Computed values

With HSE06-D3(BJ)//r²SCAN+rVV10, we obtain for the reaction H* + H* → H2(g) (recombinative desorption) at neighbouring atoms of two dimers in one row (Ge-H and Ge-H) on otherwise clean Si0.5Ge0.5(001)-2×1 with its in-plane lattice constant fixed to that of Si (strain −2.0%) (2.36 nm² slab cell) (remark: not checked against measurements; a state with two lone dangling bonds may have a lower, spin-polarized form; one random arrangement of the alloy) a ΔE_rxn (separated products) of 0.95 eV, a surface reaction energy excluding product desorption of 0.84 eV and a desorption energy of the gaseous product of 0.11 eV.
Calculations on the gas-phase ion-pair formation e⁻ + AlMe2(SiMe3) → AlMe(SiMe3)⁺ + CH3⁻ + e⁻ with CCSD(T)//ωB97X-D3(BJ) (remark: not checked against measurements) yield a minimum energy thermochemically required for the reaction at 0 K of 9.08 eV.
Calculations on the etch step (*Ge)2(*GeCl)SiCl + Cl(g) → (*Ge)2SiCl2 + *GeCl• (Cl• breaking the Si-Ge dimer bond, from the Si side; Ge in place of three of the site's Si neighbours) on Si(100)-(2×1) passivated with one Cl per dimer atom (two per dimer) (lateral cell area of 1.18 nm²) with RPBE//r²SCAN+rVV10 (remark: not checked against measurements; other bonds change too; without the halogen atom's spin-orbit coupling) yield an energy change from the separated reactants to the product of -0.89 eV.
Calculations on the gas-phase dissociative electron attachment e⁻ + CFI → CF⁻ + I with PBE0-D3(BJ)//ωB97X-D3(BJ) (remark: not checked against measurements) yield a minimum energy thermochemically required for the reaction at 0 K of 1.45 eV.
Calculations on SiGe (F-43m) at a substitutional Bi doping level of 2.2×10²⁰ cm⁻³ (Ge-site dopant fraction x = 0.926%) (ordered alloy, periodic dopants in charge state q = 0, undoped lattice parameters from r2SCAN, w/o SOC) with LAK on r²SCAN geometries (remark: the same calculation in HSE06 missed its lab check) yield a calculated ΔEg on doping (host-like band edges) of -0.024 eV.
With DFT (PBEsol), we obtain for the perovskite phase of SrTiO3 ((110) film at +3% biaxial strain, space group Cc, pseudocubic axes a ≤ b, single domain at 0 K and fixed strain) (remark: the same calculation in r2SCAN+rVV10 missed its lab check; the cell is polar, so this may be a frozen ferroelectric's response; omits the quantum motion that keeps real SrTiO3 non-polar) a minimum eigenvalue of the total (electronic + ionic) dielectric tensor of 44.2, a median eigenvalue of the static permittivity tensor εs of 72.1 and a maximum static dielectric eigenvalue ε_max of 104.
With rev-vdW-DF2//r²SCAN+rVV10, we obtain for the reaction Br(g) → Br(surface) on Br adsorbed on clean Al(110), coverage 1.1 nm⁻² (lateral cell area of 0.90 nm²) (remark: r2SCAN+rVV10 missed its lab check) a ΔEr averaged over coverage from 0 to this value of -3.27 eV.
Calculations on the reaction in water of the OH⁻ anion with the silicon nitride model compound Si(NHSiH3)(OH)2-NHSiH3 to break the Si–N bond (3 additional explicit water molecules, 1 M etchant, associative mechanism) with ωB97M-V/SMD//B3LYP-D4 (remark: this method missed its lab check) yield an electronic energy of the entrance-channel complex relative to the separated-reactant asymptote of -81.1 kJ mol⁻¹, an electronic energy of the Si–O bond-forming first transition state with respect to the separated reactants of -31.1 kJ mol⁻¹, an Eel(INT1, adduct) − Eel(separated reactants) of -76.9 kJ mol⁻¹, an electronic energy of TS2 (H transfer) relative to the separated reactants of -32.9 kJ mol⁻¹, an electronic energy of the second reaction intermediate (adduct) measured from the reactants at infinite separation of -48.2 kJ mol⁻¹ and a relative electronic energy of TS3 (Si–N scission with H transfer, separated reactants = 0) of -44.2 kJ mol⁻¹.
Calculations on an adlayer of TiCp on Al-terminated γ-TiAl(110) (1.83 nm² cell) with rev-vdW-DF2 (remark: at best metastable in rev-vdW-DF2; a forced packing, past saturation) yield a surface work function at 4.9 adsorbates/nm² of 3.46 eV and an average Bader charge per adsorbate at a coverage of 4.9 nm⁻² of 0.12 e.
With r²SCAN-D4//ωB97X-D3(BJ), we obtain for the electron-attachment-induced fragmentation of vapor-phase CF2ClBr into CF2Cl⁻ and neutral Br (remark: not checked against measurements) a minimum energy thermochemically required for the reaction at 0 K of 0.78 eV.
Calculations on an adlayer of atomic O on Al-terminated Al3Ta(110) (1.4 nm² cell) with r²SCAN+rVV10//rev-vdW-DF2 (remark: not checked against measurements) yield an average formation energy per adsorbate at a coverage of 0.7 nm⁻², relative to gas-phase O2 of -4.07 eV.
With HSE06-D3(BJ)//r²SCAN+rVV10, we obtain for the reaction O-H* + (O)2HfCl2* → (O)3HfCl* + HCl (later ligand exchange; following O-H* + HfCl4 → O-HfCl3* + HCl and then O-H* + O-HfCl3* → (O)2HfCl2* + HCl; the grafted Hf is bonded to two O and one OH of the surface) on OH-terminated amorphous SiO2 (4.1 OH/nm²) (1.45 nm² slab cell) (remark: r2SCAN+rVV10 missed its lab check on barriers; one patch of a glass that a learned potential made) a forward activation energy of 0.99 eV, a reverse barrier from the adsorbed products of 0.29 eV and an overall reaction barrier, maximum energy rise from any state to a subsequent state, including product desorption of 1.30 eV.